Simulation summary

compound, case, functional, remark, "log10 of the reaction probability per collision from the gas (300 °C, if the layer doesn't block it)"
the reaction NH3* → NH2* + H* on Rh(111) precovered with 1.3 hfac per nm², "1.57 nm² cell, hfac: hexafluoroacetylacetonate", harmonic transition-state theory on RPBE//rev-vdW-DF2, any barrier to entering the layer is left out, -9.2
the reaction Ir(EtCp)(chd)* → Ir(chd)* + (EtCp)* on Ir(211) precovered with 7.7 O per nm², "1.82 nm² cell, chd: 1,3-cyclohexadiene", harmonic transition-state theory on optB88-vdW//rev-vdW-DF2, "the same calculation in rev-vdW-DF2 missed its lab check on clean surfaces' barriers; the barrier may be too high, as the path starts above the reactants' lowest state; may be too fast, as any rise to the separated fragments isn't counted", 0.0
reaction Ru(C2H5)Cp(CO)2* → RuCp(CO)2* + C2H5* on Ru(0001) precovered with 3.1 C2H5 per nm², A = 1.59 nm², harmonic transition-state theory on optB88-vdW//rev-vdW-DF2, "the same calculation in rev-vdW-DF2 missed its lab check on clean surfaces' barriers; the barrier may be too high, as the path starts above the reactants' lowest state; any barrier to entering the layer is left out; may be too fast, as any rise to the separated fragments isn't counted", 0.0
"*CH3CH(CH3)OH → *CH3CH(CH2)OH + *H on PF3*-precovered Mo(110), 3.6 PF3* nm⁻²", A = 1.12 nm², harmonic transition-state theory on RPBE//rev-vdW-DF2, "any barrier to entering the layer is left out; may be too fast, as any rise to the separated fragments isn't counted", -11.0
reaction Si2Cl6* → 2 SiCl3* on Ni/Si-terminated NiSi(111) precovered with 1.9 (EtCp) per nm², A = 1.54 nm², harmonic transition-state theory on RPBE//rev-vdW-DF2, "a lower path, on which other bonds change too, may exist; no saddle, and the path may rise further; may be too fast, as any rise to the separated fragments isn't counted", -24.8